DFT results

ZrN (Fm-3m), dissolved Ru, rich limits set by the pure elements or spontaneous vacancies, ignoring other compounds by optB86b-vdW on r2SCAN geometries (remark: the same calculation in r2SCAN missed its lab check; this route is in doubt) -> equilibrium activation energy of diffusion by Zr vacancies, from its most stable site (Zr-rich) 6.38 eV, equilibrium activation energy of diffusion by Zr vacancies, from its most stable site (N-rich) 2.54 eV
zirconium diboride (ZrB2) (P6/mmm), solute Cu atoms, rich conditions defined by equilibrium with the elemental solids or by vacancy formation energies falling to zero, other intermetallic or compound phases disregarded by PBEsol on r2SCAN geometries (remark: the same calculation in r2SCAN missed its lab check; may not be converged with the cell's size; this route is in doubt) -> equilibrium activation energy of diffusion by Zr vacancies, from its most stable site (Zr-rich) 14.30 eV, equilibrium activation energy of diffusion by Zr vacancies, from its most stable site (B-rich) 6.87 eV